Calculated properties

We ran DFT (PBEsol) on Si diffusion along the Σ9 (221)[1-10] symmetric tilt grain boundary in fcc Cu (remark: the same calculation in r2SCAN missed its lab check) and found that its ΔE_sub of Si relative to the most stable Si state there is 0.00 eV, its energy of the Si–vacancy pair on the Cu lattice sites above the Si ground-state configuration there is 0.55 eV and its relative energy of the Si interstitial or interstitialcy, referenced to the most stable Si state there is 0.76 eV.